rhombohedral InGa2AlO6 [#146] was studied in HSE06@PBE, where its calculated smallest direct gap equals 4.523 eV.